1. NaLi2Ba3F9 (P63/mmc), compare: mixture: LDA against the same mixture energy in LDA above the mixture of its competing phases 37 meV per atom
2. tetragonal Cs₃CrO₄F (I4/mcm, No. 140), compare: mixture: RPBE against the same mixture energy in RPBE above the mixture of its competing phases 5 meV per atom
3. KPF6 (F-43m): PBE0 formation energy -2.94 eV/atom [measured: KPF6 (phase not stated): formation enthalpy = -2350.6 kJ/mol]
4. tetragonal ZnSiP₂ (zinc silicon diphosphide) (P-4m2, No. 115): HSEsol computed least direct gap 1.39 eV, density 3.46 g/cm³, energy above competing phases 49 meV/atom [measured: ZnSiP2 (I-42d): smallest direct gap = 2.96 eV (298 K), density = 3.39 g/cm³ (X-ray)]